DFT results

YScO3 (110) deposited on SrCu2O2 (100) / r²SCAN+rVV10 / work of separation (WoS): 1.57 J/m² / minimum interfacial distance: 1.88 angstrom / interfacial dipole: -0.60 eV
Ru (0001)–Si3N4 (0001) (α-silicon nitride type) interface / r²SCAN+rVV10 / interface spacing: 1.71 angstrom
In3Pd on ZrO2 / r²SCAN (remark: a learned potential made the glass) / workfunction of the detached gate metal: 4.001 eV / work of separation W_sep without relaxation: 0.469 J/m²
Pnma SrHfO3(010) on Fm-3m VN(100) / r²SCAN+rVV10 (remark: this method missed its lab check) / zero-frequency relative permittivity of the film's bulk crystal in the out-of-plane direction: 29.0 / ion-clamped dielectric constant of the film's bulk crystal perpendicular to the film plane: 4.09
NiSi0.5Ge0.5(10-1)//Si0.5Ge0.5(111) interface, Al on Ge/Si site, 1.88×10¹⁴ cm⁻² / HSE (remark: a nearly equal site gives another shift; an idealized interface; the same calculation in r2SCAN failed its lab check) / impurity segregation energy (interface minus bulk Si0.5Ge0.5): -1.38 eV / impurity segregation energy (interface minus bulk NiSi0.5Ge0.5): -0.07 eV / partitioning energy (bulk NiSi0.5Ge0.5 minus bulk Si0.5Ge0.5): -1.32 eV / change in the conduction-band Schottky barrier with dopant segregation (doped − undoped): 0.03 eV
Rh(001) on Sn-ended SrSnO3(010) (orthorhombic perovskite structure) / r²SCAN+rVV10 / interface spacing: 1.65 angstrom
LaPd5/InAlP2 (110) interface / r²SCAN with HSE06 band edges (remark: this method failed its lab check) / electron Schottky barrier: 1.15 eV / hole Schottky barrier: 1.08 eV
Cs2Se3 (010) on a BaWO4 (001) substrate / r²SCAN+rVV10 with HSE06 band edges / valence band offset ΔE_v (positive if lower in BaWO4): 3.90 eV / conduction band offset ΔE_c (positive if lower in BaWO4): -0.68 eV
Ga in place of Si at the interface of WSi2(110) on Si(001), 1.12×10¹⁴ per cm² / r²SCAN (remark: an idealized interface; this method failed its lab check) / interfacial segregation energy (Si bulk reference): -1.05 eV / impurity segregation energy (interface minus bulk WSi2): -0.83 eV / energy to move the dopant from the silicon interior to the WSi2 interior: -0.21 eV / change in the conduction-band Schottky barrier with dopant segregation (doped − undoped): -0.04 eV
Y3Ge5/c-BN (001) interface / r²SCAN with HSE06 band edges (remark: this method failed its lab check) / electron Schottky barrier: 3.56 eV / hole Schottky barrier: 2.23 eV
AlGaAs (43.75% Al)/AlAs heterojunction (substrate: Al0.75Ga0.25As(001)) / HSE06+SOC / conduction band offset ΔE_c (positive if lower in Al0.4375Ga0.5625As): -0.249 eV / valence band offset ΔE_v (positive if lower in AlAs): 0.340 eV / theoretical energy gap of Al0.4375Ga0.5625As: 1.897 eV / theoretical energy gap of AlAs: 1.988 eV
crystalline Zr3W on Al2O3 / r²SCAN with HSE06 band edges (remark: a learned potential made the glass; doubtful) / hole Schottky barrier: 4.745 eV
bilayer Mn2NiSe4 / r²SCAN+rVV10 (remark: this method failed a lab check: work of separation) / reversible work of separation per unit interface area: 0.466 J/m²
Hf3Ge (100) deposited on SrBi2Ta2O9 (100) / r²SCAN+rVV10 / minimum interfacial distance: 1.94 angstrom
Pt3Cu on HfO2 / r²SCAN (remark: a learned potential made the glass; this method failed a lab check: effective work function on HfO₂) / effective work function: 4.897 eV
GaN with an Al0.7B0.3O1.5 overlayer / r²SCAN (remark: a learned potential made the glass) / mass density of the insulator: 2.509 g/cm3 / ion-clamped dielectric constant of the insulator: 2.416
HoN (100) on a ZnSnF6 (11-20) substrate / r²SCAN+rVV10 with HSE06 band edges (remark: 4f levels left out) / valence band offset ΔE_v (positive if lower in ZnSnF6): 5.34 eV / conduction band offset ΔE_c (positive if lower in ZnSnF6): -0.16 eV
TiW (110) [bcc (110)] deposited on Ba3V2O8 (01-12) / r²SCAN+rVV10 / minimum interfacial distance: 1.89 angstrom / interfacial dipole: 2.50 eV
Mo (110) deposited on IrP3 (100) / r²SCAN+rVV10 / minimum interfacial distance: 2.32 angstrom / interfacial dipole: -0.50 eV
Fm-3m NbN(100) on P-3m1 CaCd2Sb2(0001) / r²SCAN+rVV10 (remark: this method failed a lab check: work of separation) / work of separation (WoS): 0.83 J/m²
TeO2 (110) deposited on SrMg2As2 (0001) / r²SCAN+rVV10 / work of separation (WoS): 1.35 J/m² / minimum interfacial distance: 1.90 angstrom / interfacial dipole: -0.11 eV
Pm-3m KMgH3(100) on I41/amd TiO2(112) / r²SCAN+rVV10 with HSE06 band edges / valence band offset ΔE_v (positive if lower in TiO2): 2.81 eV / conduction band offset ΔE_c (positive if lower in TiO2): 2.83 eV
W (110)–anti-CdI2-structured Nb2C (0001) interface / r²SCAN+rVV10 / interfacial cleavage energy: 5.67 J/m² / adhesion work (no more than twice the surface energy of the metal): 5.67 J/m² / angle of contact: 63 ° / interface spacing: 2.41 angstrom
Sr (111)–Al-terminated aluminium diboride-structured AlB2 (0001) interface / r²SCAN+rVV10 (remark: this method failed its lab check) / interfacial cleavage energy: 1.74 J/m² / angle of contact: 0 °
TaN (10-10) [P-6m2] deposited on AgGaS2 (101) / r²SCAN+rVV10 (remark: this method failed a lab check: work of separation) / work of separation (WoS): 0.74 J/m²
KMgH3 (110) deposited on GaF3 (10-14) / r²SCAN+rVV10 / work of separation (WoS): 1.79 J/m² / minimum interfacial distance: 1.56 angstrom / interfacial dipole: -2.46 eV
NiGa/CdZnTe2 (001) interface / r²SCAN with HSE06 band edges (remark: this method failed a lab check: a barrier's change between two contacts on one III–V crystal; this method failed a lab check: a barrier's change between two nitrides or other such compounds on Si or Ge) / electron Schottky barrier: 0.71 eV / hole Schottky barrier: 0.77 eV
In0.0625Al0.5Ga0.4375Sb/Hg0.3125Cd0.6875S0.3125Se0.6875 heterojunction (substrate: InAs(110)) / HSE06+SOC (remark: this method failed a lab check: barrier for electrons) / conduction band offset ΔE_c (positive if lower in In0.0625Al0.5Ga0.4375Sb): -1.240 eV
VN/diamond (001) interface / r²SCAN with HSE06 band edges (remark: this method failed its lab check) / electron Schottky barrier: 4.34 eV / hole Schottky barrier: 0.96 eV
Ca2GeO4 (010) deposited on BiGaO3 (001) / r²SCAN+rVV10 / work of separation (WoS): 1.34 J/m² / minimum interfacial distance: 1.87 angstrom / interfacial dipole: -1.68 eV
Gd3Si5/SiGe (110) interface / r²SCAN with HSE06 band edges (remark: 4f levels left out) / electron Schottky barrier: 0.89 eV / hole Schottky barrier: 0.15 eV
ZrTe3 (001)/PbZrO3 (001) / r²SCAN+rVV10 with HSE06 band edges (remark: this method failed a lab check: a barrier's change between two metals on one substrate) / electron Schottky barrier: 2.72 eV / hole Schottky barrier: 0.81 eV